Computed values

interstitial O near the interface of amorphous SiO2 on amorphous InGaZnO4, 4.7 Å into the amorphous InGaZnO4 from interface 1, bonded to 1 Ga + 1 In + 1 O at charge +2, bonded to 2 Ga + 2 In at charge -2 by HISS (remark: one site in one model; a metastable level in HSE06; its depth differs with its charge; the same calculation in HSE06 missed its lab check) -> defect level (+2/+1) above EV of a-InGaZnO₄ 1.53 eV
N on O's site near the interface of amorphous Al2O3 on amorphous InGaZnO4, 2.7 Å into the amorphous InGaZnO4 from interface 2, at a site bonded to 1 Ga + 2 In + 1 Zn by HISS (remark: one site in one model; a metastable level in HSE06; includes a wider rearrangement of the stack; the same calculation in HSE06 missed its lab check) -> defect level (0/-1) above EV of a-InGaZnO₄ 1.89 eV